Calculated properties

ScPtNiGa(10-10) surface (P6_3mc, no. 186), 10.8 Å slab; r²SCAN; surface energy per unit area 2.0 J m-2
In5PAs4 (Imm2), (100) surface, 8.5 Å film; r²SCAN+D3(BJ) (remark: doubtful: it includes the strain energy of another functional's geometry); surface energy per unit area 0.7 J m-2
CdHgOSe (Pca21), (100) surface, 6.7 Å film; GGA-PBEsol; surface energy per unit area 0.3 J m-2
Li2Ba2SbBi (P-6m2), (11-20) surface, 12.3 Å film; r²SCAN+D4 (remark: doubtful: it includes the strain energy of another functional's geometry); surface energy per unit area 0.7 J m-2